{"compound": "cubic Co", "space_group": "Fm3̄m", "system": "freestanding nanowire (growth direction [100], diameter 0.73 nm), periodic cell of 14 atoms, current parallel to the wire, at 300 K", "method": "r2SCAN on rescaled PBEsol geometries", "remark": "not checked against measurements", "ballistic conductance at -0.2 eV relative to the Fermi level [G₀]": 6.31, "ballistic conductance at -0.1 eV relative to the Fermi level [G₀]": 6.11, "ballistic conductance at +0.1 eV relative to the Fermi level [G₀]": 6.88, "ballistic conductance at +0.2 eV relative to the Fermi level [G₀]": 5.85}
{"compound": "the gas-phase reaction ScCl2Br → ScCl2 + Br", "method": "a collision-limit estimate on CCSD(T)//PBE0-D3(BJ)", "remark": "not checked against measurements", "maximum possible log10 k∞ at 200 °C, k∞ in s⁻¹": -31.8, "maximum possible log10 k∞ at 300 °C, k∞ in s⁻¹": -23.3, "maximum possible log10 k∞ at 400 °C, k∞ in s⁻¹": -17.4}
{"compound": "c-Si", "system": "C-O pair (Cᵢ–Oᵢ), charge +1, Cs symmetry, atom: the defect's O, with 3 Si as neighbours", "method": "DFT-r2SCAN", "largest eigenvalue of the on-site force-constant matrix (all other atoms held fixed) [eV/Å²]": 28.1, "on-site force constant along the intermediate principal axis (all other atoms fixed) [eV/Å²]": 12.0, "smallest eigenvalue of the on-site force-constant matrix with all other atoms held fixed [eV/Å²]": 4.38}
{"compound": "cubic Sc₂O₃", "space_group": "Ia3̄", "system": "substitutional W impurity at the Sc site (W_Sc), Wyckoff 8a site with 6 O neighbours, mean distance 2.12 Å, chemical potentials set to the elemental phases", "method": "r2SCAN with HSE06 band edges", "remark": "not checked against measurements", "defect formation energy at mid-gap [eV]": 4.79, "defect charge state q (E_F at midgap) [e]": 2}
{"compound": "gaseous SiMe3(StBu)", "system": "name: (tert-butanethiolato)trimethylsilane", "method": "ωB97X-D3(BJ)", "charge on the Si atom from Hirshfeld population analysis (HPA) [e]": 0.35, "net Hirshfeld charge of each methyl (CH3) ligand [e]": -0.09, "Hirshfeld charge on the tert-butanethiolato ligand [e]": -0.09}
{"compound": "the gas-phase dissociative ionization e⁻ + SrCl → Sr + Cl⁺ + 2 e⁻", "method": "CCSD(T)//ωB97X-D3(BJ)", "remark": "not checked against measurements", "thermochemical threshold at 0 K [eV]": 17.06}
{"compound": "Hf₀.₅Zr₀.₅O₂ in the tetragonal P42/nmc structure with Ca replacing 3.12% of the cations, charge-balanced by vacancies on 1.56% of the O sites", "system": "in-plane lattice fixed to the polar phase's (111) plane at -3% biaxial strain, most stable orientation of this phase, one Zr₁₆Hf₁₅CaO₆₃ special quasirandom structure", "method": "r2SCAN+rVV10", "remark": "the tetragonal cell is distorted, and is tetragonal only on average", "calculated density [g cm⁻³]": 7.864, "effective polar optical phonon frequency [cm-1]": 303}
{"compound": "hydroxylated wurtzite ZnO(10-10), with 3.0 terminal OH, 3.0 bridging OH and 3.0 H2O per nm²", "system": "band of the O-H stretch of hydrogen-bonded OH bonded to three Zn (4 modes per cell), 1.3 nm² cell", "method": "r2SCAN+rVV10", "remark": "such values missed their lab check in r2SCAN+rVV10", "lowest harmonic frequency in the band [cm-1]": 3158, "harmonic wavenumber of the highest mode in the band [cm-1]": 3168}